Simulation summary

Si(100)(2×1)-H, one H atop each dimer atom, etch step (*Si)2(*SiH)SiF + HF(g) → (*Si)2SiF2 + *SiH2 (HF breaking the Si-Si dimer bond), surface area of 1.18 nm² per cell / transition-state theory on RPBE//r2SCAN+rVV10 (remark: r2SCAN+rVV10 missed its lab check on barriers) / log10 of the rate of crossing the barrier in s⁻¹ (from the gas at 1 Torr, per free site, 25 °C): -20.1 / log10 of the rate of crossing the barrier in s⁻¹ (from the gas at 1 Torr, per free site, 250 °C): -10.1 / log10 of the rate of crossing the barrier in s⁻¹ (from the gas at 1 Torr, per free site, 600 °C): -4.7